DFT results

Formula	Symmetry	System	Method	Result
In5P3AsSb	Cm	neutral In vacancy (next to 2 As, 1 P and 1 Sb), 30-atom cell	HSE	average outward displacement of the defect's nearest neighbors -0.659 Å; largest atomic shift in the host crystal 2.360 Å
TaRh2Zn	I4/mmm	-	PET-MAD-S 1.6 (machine-learned potential)	E_f -0.7 eV per atom
Ga2VNb3C2	P3m1, trigonal	-	OFR2	density of electronic states g(E) within roughly 0.4 eV on either side of the Fermi level 0.466 states/eV per atom
Sr2Ni3	-	(100) film, about 8 Å thick, with Ba for the outermost Sr	GGA-PBEsol	density of electronic states g(E) within roughly 0.2 eV on either side of the Fermi level 1.034 states/eV per atom; spin polarization near the Fermi level -38.99 %; largest on-site spin moment 0.243 μB
AlCaSiO4F	C2/c, monoclinic	-	optB86b-vdW	harmonic mean of the directional hole effective masses 2.949 mₑ
AlCu4Ni2	R3m, rhombohedral	-	LDA	net spin moment 0.0 Bohr magnetons per atom
LiRbGeF6(11-20) surface	P312, trigonal	film thickness 5.2 Å	HSE	CBM depth below vacuum 2.1 eV
CaAg6Al6	C2/m	Cd substituting for Ag (site 3 of 3), 1 in 12	r²SCAN	length of lattice vector a 10.85 Å; lattice parameter b 9.107 Å; cell length c 5.384 Å; mean distance between the dopant and its 12 nearest neighbours 2.982 Å; relative variation of the volume per atom 1.124 %